DFT results

formula  symmetry  functional  volume [Å3/atom]
TaNi<sub>5</sub>Zn<sub>2</sub>  I4/mmm, No. 139  r²SCAN  11.8
Ag<sub>2</sub>AuZn<sub>5</sub>  I4/mmm, No. 139  r²SCAN  15.2
CuZnP  P3m1  r²SCAN  15.5
MoPt  P4/mmm  r²SCAN  15.2
Ni<sub>2</sub>PtSe<sub>4</sub>  P-1, No. 2  r²SCAN  18.3
Ca<sub>4</sub>IrZn  C2/c, No. 15  r²SCAN  28.9
K4BaPu3O12  Im-3m  r²SCAN  16.6
Y2Ru3Si  R-3m  r²SCAN  17.3
Sc4GeSe2S  P2/m  r²SCAN  19.9
Ti2Mn2Fe2GaAl  P-4m2  r²SCAN  13.7
TbYCr<sub>2</sub>O<sub>8</sub>  F222, No. 22  r2SCAN+U  13.2
Ta<sub>5</sub>Sn<sub>2</sub>Si  I4/mcm, No. 140  r²SCAN  17.8
ScRh<sub>2</sub>Zn  Fm-3m, No. 225  r²SCAN  14.8
BaIrZnIn<sub>2</sub>  P4/mmm, No. 123  r²SCAN  26.4
Cs2KTaTe4  I-42m  r2SCAN+rVV10  43.6
Ca<sub>2</sub>Co<sub>12</sub>Si<sub>7</sub>  P-6, No. 174  r²SCAN  12.4